Computed values

compound & space group & system & functional & remark & result \\
\hline
Rb2LiIrBr6 & P-3m1 & ε_biax = +2.4% in the (11-20) plane, all other strains zero & r²SCAN & without LO-TO splitting & highest zone-center phonon frequency 254 cm-1 \\
Pb2HgSnTe4 & P4mm & - & PET-OMat-S (machine-learned potential) & - & formation energy -0.3 eV/atom \\
Zn4SSe2Te & R3m & - & r²SCAN & - & lowest optical phonon at the zone centre (negative if imaginary) 39.20 cm⁻¹ \\
Ta3Mo2WB6 & C2 & - & r²SCAN & - & volume 11 Å³/atom \\